Formula, Symmetry, Case, Functional, Calculated direct band gap [eV], measured
NaLiNb2O6, R3, "+3% biaxial strain in the (11-20) plane, other dimensions held", HSE06@PBE, 5.922, -
cubic BaZrO3, Pm-3m, -1.6% biaxial strain in the (110) plane, HSE06@PBE, 5.138, "unstrained BaZrO3 (cubic perovskite, Pm-3m): smallest direct gap 5.3 eV (Gamma-Gamma)"
Sn9Si7, Cm, -, HSE03, 0.292, -
ordered SrHf0.5Zr0.5O3, P4/mmm, lattice parameters set to Sr2HfTiO6 values, DFT (PBE), 3.752, -